Computed values

Task: estimate the DFT (PBE) result for Ga2AlPAs2 (Imm2).
Answer: hole effective mass mh* harmonically averaged over directions 0.168 m0, polycrystalline shear modulus in the Voigt-Reuss-Hill approximation 43.28 GPa, polycrystalline Young's modulus (Hill) 107.2 GPa, νH 0.238 and Vickers hardness (empirical model) 6.535 GPa

Task: estimate the r2SCAN meta-GGA result for KYSn2O6 (Fm-3m) (remark: doubtful).
Answer: hole effective mass mh* harmonically averaged over directions 1.040 m0

Q: What does DFT (PBE) give for Cu2InAlO4 (C2/m) (+1% uniaxial strain along [100]) (remark: doubtful)?
A: The hole effective mass mh* harmonically averaged over directions is 3.042 m0.

Task: estimate the r2SCAN meta-GGA result for α-V2O5 (-2.4% biaxial strain in the (001) plane).
Answer: hole effective mass mh* harmonically averaged over directions 3.556 m0, strain-induced change in total energy 11.94 meV atom⁻¹ and direction-averaged in-plane stress σip (positive for tension) -6.324 GPa

Task: estimate the DFT (PBEsol) result for vacancy-ordered double perovskite Rb2SnBr6 (Fm-3m) (remark: doubtful).
Answer: hole effective mass mh* harmonically averaged over directions 1.293 m0

Q: What does GFN1-xTB (tight binding) give for Ti3SiO8 (Cmmm)?
A: The hole effective mass mh* harmonically averaged over directions is 0.972 m0.

Q: What does PBE+D3(BJ) give for Sn2Pt2S7Se (Cm)?
A: The hole effective mass mh* harmonically averaged over directions is 0.583 m0.

Task: estimate the WC result for α-GeTe (R3m) (+1.6% biaxial strain in the (11-20) plane, other dimensions held).
Answer: hole effective mass mh* harmonically averaged over directions 0.155 m0
When GeTe (R3m) is measured, the hole mass is 0.3 m_e (2e+20 carriers per cm³, density-of-states).

Q: What does r2SCAN meta-GGA give for SiO2 (Ima2) (+2.25% biaxial strain in the (100) plane, other dimensions held) (remark: doubtful)?
A: The hole effective mass mh* harmonically averaged over directions is 6.331 m0.

Task: estimate the GFN1-xTB (tight binding) result for WMoS4 (R3m) (+2.25% biaxial strain in the (0001) plane).
Answer: hole effective mass mh* harmonically averaged over directions 0.594 m0, strain-induced change in total energy 11.20 meV atom⁻¹ and direction-averaged in-plane stress σip (positive for tension) 4.496 GPa

Q: What does DFT (PBE) give for Sn2GeSiO8 (Pmmm) (+0.8% uniaxial strain along [100])?
A: The hole effective mass mh* harmonically averaged over directions is 1.641 m0, the strain-induced change in total energy is 0.610 meV atom⁻¹ and the tension-positive uniaxial stress is 2.410 GPa.

Q: What does r2SCAN meta-GGA give for WMoO6 (P4/mmm) (remark: doubtful)?
A: The hole effective mass mh* harmonically averaged over directions is 1.700 m0.

Q: What does MS2 give for GaAlN2 (P3m1) (-1% uniaxial strain along [0001])?
A: The hole effective mass mh* harmonically averaged over directions is 0.645 m0, the strain-induced change in total energy is 1.208 meV atom⁻¹ and the tension-positive uniaxial stress is -3.322 GPa.

Q: What does DFT (PBEsol) give for beta-Zn2V2O7 (-3.6% uniaxial strain along [100], other dimensions held)?
A: The hole effective mass mh* harmonically averaged over directions is 2.563 m0, the strain-induced change in total energy is 9.349 meV atom⁻¹ and the tension-positive uniaxial stress is -6.811 GPa.

Q: What does DFT (PBEsol) give for Pb2HgI6 (P3m1)?
A: The hole effective mass mh* harmonically averaged over directions is 0.890 m0.

Q: What does GLLB-SC give for MgZn3O4 (P3m1) (+2% uniaxial strain along [0001])?
A: The hole effective mass mh* harmonically averaged over directions is 0.882 m0.

Task: estimate the MS2 result for BAl7N8 (P3m1).
Answer: hole effective mass mh* harmonically averaged over directions 0.860 m0

Q: What does DFT (PBEsol) give for P2TaNbO8 (Pm) (remark: doubtful)?
A: The hole effective mass mh* harmonically averaged over directions is 3.944 m0.

Task: estimate the rev-vdW-DF2 result for Sn3GeO4 (C2/m).
Answer: hole effective mass mh* harmonically averaged over directions 1.507 m0

Task: estimate the vdW-DF result for BN (P-6m2) (+1.5% biaxial strain in the (0001) plane) (remark: doubtful).
Answer: hole effective mass mh* harmonically averaged over directions 1.013 m0

Q: What does PBE+D3(BJ) give for NaCl-type NaH (+2.4% uniaxial strain along [001], other dimensions held) (remark: doubtful)?
A: The hole effective mass mh* harmonically averaged over directions is 1.482 m0.

Q: What does DFT (PBE) give for SrPbZr2O6 (Pmm2) (-1.2% uniaxial strain along [010]) (remark: doubtful)?
A: The hole effective mass mh* harmonically averaged over directions is 1.892 m0.

Task: estimate the r2SCAN meta-GGA result for paraelectric LiTaO3 (at 8 GPa).
Answer: hole effective mass mh* harmonically averaged over directions 0.733 m0

Task: estimate the DFT (PBE) result for SnSiS4 (Fmm2) (remark: doubtful).
Answer: hole effective mass mh* harmonically averaged over directions 1.897 m0